DFT-r2SCAN predicts that a (101)-oriented surface of Y₅Ga₃ [P4/ncc] (terminated by 2 Y over Y) has a mean in-plane tensile surface stress of 1.0 N/m. DFT-r2SCAN gives the neutral Al vacancy (Vac_Al) in V₇Al₄₅ [C2/m] (8j, frac. coords. 0.07 0.32 0.99, μ_Al at the Al-rich limit) a defect formation energy without geometry optimisation of 1.33 eV and a Δμ_tot of 0.0 Bohr magnetons. DFT-HSE06 predicts that substitutional Ti on the Mg site (Ti_Mg) in ordered Mg₀.₁₂₅Zn₀.₈₇₅Se [F-43m] (remark: further charges may be stable) has a trap level Et − Ev (+1/+2) of 0.39 eV, a trap depth Ec − Et (+1/+2) of 2.10 eV, a trap level Et − Ev (0/+1) of 1.49 eV and a trap depth Ec − Et (0/+1) of 1.00 eV. DFT-r2SCAN gives a (0001)-oriented surface of Sr₅Ta₄O₁₅ [P-3c1] (terminated by Sr over 3 O, from the bulk band edges) an ionization potential of 5.48 eV. r2SCAN with HSE06 band edges gives substitutional Y on the Zr site (Y_Zr) in monoclinic ZrO₂ (at the chemical potential limit most favorable to the defect) (remark: further charges may be stable) a formation energy with the Fermi level at midgap of 0.11 eV. r2SCAN on a learned potential's paths gives Sc vacancy (V_Sc) diffusion in Sc₃SnC [Pm-3m] (path: the easiest) an E_mig of 1.83 eV. DFT-HSE06 predicts that the Sb vacancy (V_Sb) in Sb₄(P₂Se₆)₃ [P2₁/c] (site multiplicity 4, Wyckoff letter e, coordinates 0.39 0.21 0.64) has a trap level Et − Ev (−3/−1) of 0.95 eV and a trap depth Ec − Et (−3/−1) of 1.11 eV. DFT-HSE06 gives a Mg–Cu defect pair (Mg_Al–Cuᵢ) in alpha-Al₂O₃ (remark: Mg_Al–Cu_i(+2) can rearrange into a lower defect; Mg_Al–Cu_i can rearrange into a lower defect; shallow levels aren't counted) a highest stable charge state of 2 e. DFT-r2SCAN predicts that a (101)-oriented surface of Ni₅Sb₂ [C2/m] (terminated by Ni₅Sb₂ over Ni₅Sb₂) has an electron work function of 4.71 eV. DFT-HSE06 gives substitutional Cl on the S site (Cl_S) in SrAl₂S₄ [Fddd] (Wyckoff position 32h (0.0, 0.25, 0.67)) a trap level Et − Ev (−1/+1) of 3.70 eV, a trap depth Ec − Et (−1/+1) of 1.11 eV, a trap level Et − Ev (−2/−1) of 4.58 eV and a trap depth Ec − Et (−2/−1) of 0.23 eV. DFT-r2SCAN predicts that the (100) surface of SrMgB2O5 [P21/c] (ending in O over O and MgB, from the bulk band edges) has an ionization potential of 6.48 eV. PBE0 gives As on Si's site next to Mg on Si's site in α-quartz SiO2 [P3221] (remark: the host may rearrange around As_Si–Mg_Si(+1); the host may rearrange around Mg_Si(0)) a binding energy of the complex (As_Si• + Mg_Si× → (As_Si–Mg_Si)•, energy released on pairing) of 1.00 eV. r2SCAN+rVV10 with HSE06 band edges gives the Mg vacancy (V_Mg) in AgMg₂InTe₄ [I-42m] (remark: further charges may be stable) a number of unpaired spins in charge state -1 of 1 and a number of unpaired spins in charge state -2 of 0.00. r2SCAN+rVV10 gives a (100)-oriented surface of Ag₂SnTe₃ [Cmc2₁] (terminated by AgTe over SnTe, from the bulk band edges) an EA of 4.66 eV. DFT-HSE06 predicts that substitutional N on the Si site (N_Si) in Ir₃Si₅ [P2₁/c] (site multiplicity 4, Wyckoff letter e, coordinates 0.45 0.22 0.31) has a trap level Et − Ev (−2/−1) of 1.16 eV, a trap depth Ec − Et (−2/−1) of 0.34 eV, a trap level Et − Ev (−3/−2) of 1.17 eV and a trap depth Ec − Et (−3/−2) of 0.33 eV. r2SCAN with HSE06 band edges gives a Bi-on-Er antisite (Bi_Er) in ErBi₂O₄Cl [P4/mmm] (at the chemical potential limit most favorable to the defect) (remark: further charges may be stable) a formation energy with the Fermi level at midgap of -0.04 eV. r2SCAN+rVV10 gives ZrTaSe₄ [P2/m] a relaxation strain of the exfoliated layer of 0.0 %, a basal spacing of the crystal of 6.23 angstrom and a shortest interlayer contact of 3.62 angstrom. DFT-r2SCAN predicts that a random substitutional alloy of Be₀.₅Zn₀.₅SiN₂ [Pna2₁] has an enthalpy of formation of -1.15 eV per atom. r2SCAN+rVV10 predicts that a (100)-oriented surface of SrSnP [P4/nmm] (terminated by SrSnP over SrSnP) has a mean in-plane tensile surface stress of 0.3 N/m. r2SCAN+rVV10 with HSE06 band edges predicts that a Zn-on-Se antisite (Zn_Se) in ordered Mg₀.₅Zn₀.₅Se [R3m] (Wyck. 3a, frac. coords. 0 0 0.13) has a full width at half maximum of the emission band at 300 K for electron capture at charge +2 of 0.49 eV. DD-RSH-CAM gives substitutional Li on the Sr site (Li_Sr) in orthorhombic Sr₂Si [Pnma] (direct coordinates 0.15 0.25 0.58, Wyckoff symbol 4c) a trap level Et − Ev (−1/0) of 0.01 eV and a trap depth Ec − Et (−1/0) of 0.75 eV. DFT-r2SCAN gives the (0001) surface of Co3Ga4 [R-3m] (ending in Ga over Co) an electron work function of 4.81 eV. r2SCAN with HSE06 band edges predicts that an interstitial H atom (Hᵢ) in ordered AgGaSe₁.₅S₀.₅ [C2] (at the chemical potential limit most favorable to the defect) has a formation energy with the Fermi level at midgap of 1.35 eV. DFT-r2SCAN predicts that a (001)-oriented surface of lanarkite-type Pb₂MoO₅ (terminated by O over Mo) has an outward displacement of the outermost O atoms relative to the slab centre of -0.28 angstrom.